{"formula": "Ni3Te5", "sg": "P63/mmc", "xc": "r²SCAN+rVV10", "magnetic moment [μ_B/atom]": 0.00}
{"formula": "YAlSiO5", "sg": "P21/c", "xc": "DFT-r2SCAN", "crystal density [g/cm³]": 3.47, "atomization energy per atom [eV per atom]": 6.75}
{"formula": "Ti2Ta5Mn", "sg": "Pn-3m", "xc": "DFT-r2SCAN", "theoretical energy gap [eV]": 0.00}
{"formula": "YRuVO6", "sg": "P-1", "xc": "DFT-r2SCAN", "ΔHf [eV per atom]": -2.47}
{"formula": "InGa3O6", "sg": "P21/c", "xc": "DFT-r2SCAN", "volume [Å^3/atom]": 11.4}
{"formula": "Ni3BIO8", "sg": "R-3m", "xc": "r²SCAN+U", "magnetic moment [μ_B/atom]": 0.00}
{"formula": "BaHg2(AsO4)2", "sg": "C2/m", "xc": "AFQMC on cohesion (with the RPA's size correction)", "AFQMC atomization energy per atom [eV per atom]": 3.87, "relative correlation contribution to the cohesive energy [%]": 52}
{"formula": "NbV5Hg2", "sg": "P-4m2", "case": "(100) surface", "xc": "DFT-r2SCAN", "surface energy γ [J/m²]": 2.02}
{"formula": "BaCu3SbO5", "sg": "P2/c", "case": "no spin", "xc": "DFT-r2SCAN", "volume [Å^3/atom]": 14.8}
{"formula": "Lu2Ta3ReRu8OsSn5", "sg": "I-4m2", "xc": "DFT-r2SCAN", "crystal density [g/cm³]": 13.50, "E_compound − E_competing phases [meV atom⁻¹]": 29, "atomization energy per atom [eV per atom]": 6.18, "density of states at the Fermi energy [per eV per atom]": 0.03}
{"formula": "Al2MoO6", "sg": "R3", "xc": "DFT-r2SCAN", "crystal density [g/cm³]": 4.42, "E_compound − E_competing phases [meV atom⁻¹]": 127, "atomization energy per atom [eV per atom]": 5.97}
{"formula": "Na4WSe4S", "sg": "P21/c", "xc": "DFT-r2SCAN", "theoretical smallest direct gap [eV]": 1.30}
{"formula": "Cs4AgSb2Cl12", "sg": "P4/mmm", "case": "(101) surface", "xc": "DFT-r2SCAN", "vacuum work function [eV]": 5.41}
{"formula": "BiSc3Te6", "sg": "C2/m", "xc": "r²SCAN+rVV10", "ΔHf [eV per atom]": -1.11}
{"formula": "Fe24AsSe3S20", "sg": "Cmm2", "xc": "DFT-r2SCAN", "volume [Å^3/atom]": 20.0}
{"formula": "Hf7Si", "sg": "P21/m", "xc": "DFT-r2SCAN", "maximum local magnetic moment [Bohr magnetons]": 0.24, "saturation magnetization [T]": 0.00, "absolute DOS spin polarization at EF [%]": 0.00, "energy by which FM order is favored over the best competing order [meV per magnetic atom]": -18}